Computed values

| crystal | symmetry | system | theory | result |
|---|---|---|---|---|
| CeRh2B2C | I4/mmm | (100) surface, 7.6 Å film | DFT (r2SCAN) | mean distance to the closest neighbouring atom 1.887 angstrom; z_max − z_min of the slab's atomic positions 5.715 angstrom; smallest interatomic separation 1.470 angstrom |
| V2CrB6 | P6/mmm | (10-10) surface, 8.9 Å film | DFT (PBEsol) | mean distance to the closest neighbouring atom 1.878 angstrom; z_max − z_min of the slab's atomic positions 7.489 angstrom; smallest interatomic separation 1.660 angstrom |
| SrIrGe3 | I4mm | (100) surface, 11.1 Å film | DFT (r2SCAN) | mean distance to the closest neighbouring atom 2.600 angstrom; z_max − z_min of the slab's atomic positions 9.193 angstrom; smallest interatomic separation 2.403 angstrom |
| In4PSb3 | R3m | (11-20) surface, 9.0 Å film | DFT (r2SCAN) | mean distance to the closest neighbouring atom 2.717 angstrom; z_max − z_min of the slab's atomic positions 7.649 angstrom; smallest interatomic separation 2.521 angstrom |
| La6InSn2 | P-62m | (10-10) surface, 15.0 Å film | DFT (r2SCAN) | mean distance to the closest neighbouring atom 3.253 angstrom; z_max − z_min of the slab's atomic positions 13.04 angstrom; smallest interatomic separation 3.168 angstrom |
| BaCd | - | (110)-cut slab, about 9 Å thick, with Sr for the outermost Ba | DFT (PBEsol) | mean distance to the closest neighbouring atom 3.468 angstrom; thickness t measured between outermost atomic centres 5.586 angstrom; distance from a substituted site to the nearest host atom in the film 3.479 angstrom |
| FeIr3Ga2 | P4/mmm | (101) surface, 5.7 Å film | DFT (PBEsol) | mean distance to the closest neighbouring atom 2.492 angstrom; z_max − z_min of the slab's atomic positions 4.592 angstrom; smallest interatomic separation 2.462 angstrom |
| K2NaNbSe4 | - | (100)-cut slab, about 12 Å thick (on the ordered crystal's own axes), with Te for the outermost Se | DFT (PBEsol) | mean distance to the closest neighbouring atom 2.722 angstrom; thickness t measured between outermost atomic centres 11.14 angstrom; distance from a substituted site to the nearest host atom in the film 2.603 angstrom |
| VMo6 | R-3m | (10-11) surface, 3.7 Å film | DFT (r2SCAN) | mean distance to the closest neighbouring atom 2.419 angstrom; z_max − z_min of the slab's atomic positions 2.622 angstrom; smallest interatomic separation 2.288 angstrom |
| PtNi6Zn2 | C2/m | (100) surface, 3.8 Å film | DFT (r2SCAN) | mean distance to the closest neighbouring atom 2.398 angstrom; z_max − z_min of the slab's atomic positions 2.575 angstrom; smallest interatomic separation 2.248 angstrom |
| AuAg4 | R-3m | (10-11) surface, 4.9 Å film | DFT (r2SCAN) | mean distance to the closest neighbouring atom 2.761 angstrom; z_max − z_min of the slab's atomic positions 3.777 angstrom; smallest interatomic separation 2.740 angstrom |
| RuRh | - | (10-11)-cut slab, about 9 Å thick ({20-21} on the underlying hexagonal axes), with Ni for the outermost Rh | DFT (PBEsol) | mean distance to the closest neighbouring atom 2.512 angstrom; thickness t measured between outermost atomic centres 8.281 angstrom; distance from a substituted site to the nearest host atom in the film 2.436 angstrom |
| GaAlGe | - | (110)-cut slab, about 11 Å thick (on the ordered crystal's own axes), with Cd for the outermost Al | DFT (PBEsol) | mean distance to the closest neighbouring atom 2.667 angstrom; thickness t measured between outermost atomic centres 9.369 angstrom; distance from a substituted site to the nearest host atom in the film 2.776 angstrom |
| Ru5Pt2 | Immm | (010) surface, 5.7 Å film | DFT (r2SCAN) | mean distance to the closest neighbouring atom 2.607 angstrom; z_max − z_min of the slab's atomic positions 3.732 angstrom; smallest interatomic separation 2.558 angstrom |
| SrCa2Ga2 | I4/mmm | (100) surface, 14.5 Å film | DFT (r2SCAN) | mean distance to the closest neighbouring atom 2.891 angstrom; z_max − z_min of the slab's atomic positions 12.80 angstrom; smallest interatomic separation 2.337 angstrom |
| CaPt2GeSi | P4/nmm | (100) surface, 8.5 Å film | DFT (r2SCAN) | mean distance to the closest neighbouring atom 2.541 angstrom; z_max − z_min of the slab's atomic positions 6.801 angstrom; smallest interatomic separation 2.333 angstrom |
| MgCuSb | P63mc | (10-10) surface, 11.2 Å film | DFT (r2SCAN) | mean distance to the closest neighbouring atom 2.613 angstrom; z_max − z_min of the slab's atomic positions 10.30 angstrom; smallest interatomic separation 2.494 angstrom |
| HfTa2N | P4/nmm | (100) surface, 8.1 Å film | DFT (r2SCAN) | mean distance to the closest neighbouring atom 2.284 angstrom; z_max − z_min of the slab's atomic positions 6.590 angstrom; smallest interatomic separation 1.983 angstrom |
| TiB | Pnma | (110) surface, 4.1 Å film | DFT (r2SCAN) | mean distance to the closest neighbouring atom 1.955 angstrom; z_max − z_min of the slab's atomic positions 3.395 angstrom; smallest interatomic separation 1.710 angstrom |
| RbTiSe2 | - | (001)-cut slab, about 8 Å thick (on the ordered crystal's own axes), with S for the outermost Se | DFT (PBEsol) | mean distance to the closest neighbouring atom 2.573 angstrom; thickness t measured between outermost atomic centres 6.413 angstrom; distance from a substituted site to the nearest host atom in the film 2.159 angstrom |
| V2MoTe6 | C2/m | two-dimensional crystal, 2 layers | r²SCAN+D3(BJ) | mean distance to the closest neighbouring atom 2.623 angstrom; thickness t measured between outermost atomic centres 10.74 angstrom; mean interlayer distance 6.899 angstrom |
| Ti6GaC | R-3 | (11-20) surface, 3.9 Å film | DFT (r2SCAN) | mean distance to the closest neighbouring atom 2.120 angstrom; z_max − z_min of the slab's atomic positions 2.896 angstrom; smallest interatomic separation 1.991 angstrom |
| Mn2Co4Ga2C | I4/mmm | (101) surface, 8.4 Å film | DFT (PBEsol) | mean distance to the closest neighbouring atom 2.019 angstrom; z_max − z_min of the slab's atomic positions 6.780 angstrom; smallest interatomic separation 1.864 angstrom |
| Ag2AlTe3 | Cc | (010) surface, 13.3 Å film | DFT (r2SCAN) | mean distance to the closest neighbouring atom 2.639 angstrom; z_max − z_min of the slab's atomic positions 11.90 angstrom; smallest interatomic separation 2.542 angstrom |